First-principles data

[MACE-MPA-0 (machine-learned potential)] Ba5As2OTe (P4/mmm): atomic volume = 36.9 Å³ per atom